DFT results

We ran optB88-vdW//rev-vdW-DF2 on the reaction Co(acac)3(g) + SiH4(g) → CoSi(s) + 9/2 C2H4(g) + 6 CO(g) + 7/2 H2(g) (acac: acetylacetonate) (remark: this method missed its lab check, putting depositions too far uphill) and found that its reaction energy (electronic) is 9.75 eV, its reaction free energy at 200 °C with each gas at 1 bar is -0.15 eV, its reaction free energy at 300 °C with each gas at 1 bar is -1.97 eV and its reaction free energy at 400 °C with each gas at 1 bar is -3.77 eV.
When the reactant complex of the gas-phase protolysis In(CH3O)F2 + CH3OH → In(CH3O)2F + HF (singlet) is calculated with ωB97X-D3(BJ), the entropy change from the isolated reactants at 298 K and 1 bar is -149.2 J/(mol K) and the net Hirshfeld charge on the first reactant moiety is -0.23 e.
When the Ga_Al-Va_O associate in corundum (alumina) (charge -1, spin 1/2, about C1 symmetry, nucleus: O with 3 Al at 1.75 to 1.85 Å, 2.56 Å from the atom with the most spin) is calculated with hybrid DFT (HSE06), the oxygen-17 hyperfine interaction tensor eigenvalue closest to zero is -88.3 MHz, the ¹⁷O HFC principal value Aii (second largest in magnitude) is -88.5 MHz, the largest-magnitude principal value of the ¹⁷O hyperfine tensor is -122 MHz and the A_iso^core(¹⁷O) is 7.66 MHz.
We ran r2SCAN+rVV10 on the band of the antisymmetric C-H stretch of CH3 bonded to Si (6 modes per cell) at the reacting site before the step O-SiMe3* + [AlMe2(OiPr)]2 → O-Al2Me3(OiPr)2* + SiMe4 (earlier: SiMe3(NMe2) binds at O-H and loses NMe2 as HNMe2) on α-cristobalite SiO2(101) with 4.9 single silanols per nm² (1.6 nm² cell) and found that its average bond length for the stretching mode is 1.095 angstrom and its longitudinal Cartesian force constant between the bonded atoms is 30.0 eV/Å².